DFT results

According to DFT (r2SCAN), Ga substituting for Sn (site 1 of 3) in AuSn4Sb3 (space group Pmn21) (1 in 16) has a density of states within about 0.4 eV of the Fermi energy of 0.203 states/eV per atom.

According to DFT (r2SCAN), Y₃AsP₂O₁₂ (space group C222, No. 21) (remark: doubtful) has a directional harmonic mean hole mass ⟨1/mh*⟩⁻¹ of 4.363 m_0.